Calculated properties

crystal	symmetry	system	theory	remark	cell spin magnetic moment [Bohr magnetons]	highest spin magnetic moment among all atomic sites [Bohr magnetons]
W2SeTe3	P3m1	Ta substituting for W (next to 3 Se and 3 Te), 25% Ta	rev-vdW-DF2	doubtful: the moment doesn't fit the electron count, so bands are partly filled on this k-mesh	0.562	0.296
HfSiC2	R3m	neutral Si vacancy (V_Si), cell size N_atoms = 28	RPBE	-	2	0.343
Ge3Si3N8	Pm	neutral Ge vacancy (V_Ge) (site 2 of 3), cell size N_atoms = 42	PBE+D3	-	4.001	0.723
MnCdO2	C2/m	neutral Cd vacancy (V_Cd), cell size N_atoms = 32	DFT-LDA	doubtful: the moment doesn't fit the electron count, so bands are partly filled on this k-mesh	2.454	4.669
SnGe2N4	P2_1/m	neutral Sn vacancy (V_Sn), cell size N_atoms = 28	PBE+D3	-	4	0.878
HfZrTi2Se8	Pmm2	Nb substituting for Ti (site 1 of 2), 1 in 4	revPBE	doubtful	0.166	0.074
InScYN3	I4mm	N-site Si (Si_N) (next to 4 In, 1 Sc and 1 Y), 1-in-15 replacement	DFT-LDA	-	0.990	0.524
aluminum monoxycarbide	P-6m2	C-site P (P_C), 1-in-8 replacement	DFT-LDA	doubtful: the moment doesn't fit the electron count, so bands are partly filled on this k-mesh	0.708	0.297
La4S3Te3	Cm	I substituting for Te (site 3 of 3), 1 in 9	PBE+D3(BJ)	doubtful: the moment doesn't fit the electron count, so bands are partly filled on this k-mesh	0.578	0.025
GaAlP2Se8	C2	Se-site Cl (Cl_Se) (site 3 of 4), doped with 12.5% chlorine	GGA-PBEsol	-	1	0.135
wurtzite silicon carbide	-	C-site N (N_C), 1-in-24 replacement	HSE	doubtful	0.297	0.005
MgZnSSe	P3m1	neutral H interstitial, 36-atom cell	GGA-PBE	-	0.925	0.182